DFT results

- GeSnSeTe (P63mc): HLE17 hole effective mass (harmonic mean over directions) 0.446 m_0
- K2CuAuI6 (I4/mmm): PBEsol hole effective mass (harmonic mean over directions) 0.215 m_0
- half-Heusler PtTiGe, under +1.2% shear between [001] and [110]: SCAN+rVV10 hole effective mass (harmonic mean over directions) 0.624 m_0, E_strain 0.549 meV/atom, τ_shear 0.972 GPa
- tetragonal ordered In0.2Sc0.8N (I4/m, #87), biaxially strained by +0.75% in the (001) plane: r2SCAN hole effective mass (harmonic mean over directions) 0.448 m_0, E_strain 1.476 meV/atom, ⟨σ∥⟩ (tension positive) 2.951 GPa
- InO (Immm): r2SCAN hole effective mass (harmonic mean over directions) 0.223 m_0, Hill shear modulus 26.45 GPa, E_VRH 72.68 GPa, VRH Poisson's ratio 0.374, aggregate compressional wave velocity VP 4.707 km s⁻¹
- rhombohedral AlCd3ScO6 (R3m, #160): LDA hole effective mass (harmonic mean over directions) 3.394 m_0
- Al5P2AsSb2 (Cc): r2SCAN hole effective mass (harmonic mean over directions) 0.342 m_0, energy per atom referenced to the Imm2 atomic arrangement -3.841 meV/atom
- C6H8N2O2 (P21/c), at 4 GPa: r2SCAN+rVV10 hole effective mass (harmonic mean over directions) 1.933 m_0
- monoclinic C5FeO5 (C2/c, #15), biaxially strained by -1% in the (001) plane: HISS (remark: doubtful) hole effective mass (harmonic mean over directions) 6.359 m_0
- orthorhombic Sr3BaO3 (Imm2, #44), biaxially strained by +0.5% in the (001) plane: PBEsol (remark: doubtful: the gap is so narrow that the bands may be inverted) hole effective mass (harmonic mean over directions) 0.457 m_0
- triclinic C2H7N3O2 (P-1, #2): rVV10 (remark: doubtful: two programs disagree under rVV10) hole effective mass (harmonic mean over directions) 3.943 m_0
- rhombohedral LaFI2 (R3m, #160): vdW-DF-cx hole effective mass (harmonic mean over directions) 0.716 m_0, Hill shear modulus 14.30 GPa, E_VRH 36.17 GPa, C11 74.46 GPa, C12 30.14 GPa
- Mg3LuAl2N3O3 (C2/m): AM05 (remark: doubtful) hole effective mass (harmonic mean over directions) 0.435 m_0
- Zn3SnHg2S6 (P1): AM05 (remark: doubtful) hole effective mass (harmonic mean over directions) 1.357 m_0
- RuP4 (C2221): BLYP hole effective mass (harmonic mean over directions) 0.437 m_0
- PbZnSSe (R3m): PBEsol hole effective mass (harmonic mean over directions) 0.393 m_0
- hexagonal SnHBr3 (P63, #173): GLLB-SC hole effective mass (harmonic mean over directions) 3.083 m_0
- trigonal ordered Mg0.25Cd0.75S0.25Te0.75 (P3m1, #156): r2SCAN hole effective mass (harmonic mean over directions) 0.308 m_0
- Sr2Pb2Mg2P2BiSb (Cm): HSE06 (remark: doubtful) hole effective mass (harmonic mean over directions) 0.456 m_0
- trigonal Sb4TeSe3Cl4 (P3m1, #156), biaxially strained by -0.8% in the (0001) plane: rVV10 (remark: doubtful: two programs disagree under rVV10) hole effective mass (harmonic mean over directions) 0.855 m_0
- ZrTiSnS6 (R3): GLLB-SC hole effective mass (harmonic mean over directions) 0.914 m_0
- W3Se3S2Te (Cm), +6.75% shear strain between [100] and [010]: r2SCAN+D3(BJ) hole effective mass (harmonic mean over directions) 0.796 m_0, median optical transition energy 4.181 eV, E_strain 23.51 meV/atom, τ_shear 5.410 GPa
- Ga4AlAsP4 (Imm2): PBEsol hole effective mass (harmonic mean over directions) 0.223 m_0
- CoSb2-type IrN2, ε_[010] = -1%, uniaxial: r2SCAN hole effective mass (harmonic mean over directions) 0.392 m_0, E_strain 2.546 meV/atom, uniaxial stress σ (positive in tension) -8.578 GPa
- orthorhombic C2Cl4N3P (Cmcm, #63), ε_[001] = -2%, uniaxial: r2SCAN+rVV10 hole effective mass (harmonic mean over directions) 1.796 m_0, E_strain 0.959 meV/atom, uniaxial stress σ (positive in tension) -0.879 GPa
- orthorhombic SnNa2Cl4 (Cmmm, #65), at the lattice parameters of Na2SnBr4: r2SCAN hole effective mass (harmonic mean over directions) 2.557 m_0
- rhombohedral AuBa2S2Br (R-3m, #166): LDA hole effective mass (harmonic mean over directions) 2.773 m_0
- monoclinic Ga2F3 (C2/m, #12): MS2 (remark: doubtful) hole effective mass (harmonic mean over directions) 1.704 m_0
- tetragonal BaSe2Te (P-421m, #113): r2SCAN hole effective mass (harmonic mean over directions) 1.190 m_0
- cubic AlLiC4N4 (P-43m, #215): PBEsol (remark: doubtful) hole effective mass (harmonic mean over directions) 3.644 m_0
- tetragonal Ga7AsSb6 (I-4m2, #119): r2SCAN hole effective mass (harmonic mean over directions) 0.061 m_0
- rhombohedral NbScSrBaO6 (R3, #146): SOGGA (remark: doubtful) hole effective mass (harmonic mean over directions) 2.559 m_0